DFT results

Fe2Ni [Fd-3m] by DFT-PBEsol (remark: doubtful) → energy relative to the Cmme structure 161.6 meV/atom
zircon thorium germanate, -3% uniaxial strain along [100], other dimensions held by DFT-PBEsol → computed band gap 3.82 eV
tetragonal GeSb2Te4 (GST124) [I-4m2, No. 119] by DFT (LDA) → volume 30.5 Å³/atom
tetragonal Al2Ag2Sr [I4/mmm, No. 139] by revPBE → lowest optical phonon at the zone centre (negative if imaginary) 36.79 cm⁻¹